First-principles data

Q: What does PBE0-D3(BJ)//ωB97X-D3(BJ) give for the gas-phase ligand-exchange reaction GaH2F + AlH3 → GaH3 + AlH2F (remark: not checked against measurements)?
A: The Δ_rH(298 K) is -84.5 kJ/mol.

Task: estimate the one-shot HSE06 on r2SCAN+rVV10 orbitals and geometries result for an unsupported (111) nanosheet comprising 2 cationic layers of orthorhombic Pca21-HfO2 (polar axis: c, surface substitution: one O by 2 F, substitutions per face: 4, cell area: 45 Å²) (remark: this method missed its lab check; it may have no barrier to the lower form; only metastable; the k-mesh can miss a band edge).
Answer: IE from the bulk valence band edge (P⁺ face) 10.57 eV and IP (bulk VBM, P⁻ surface) 10.99 eV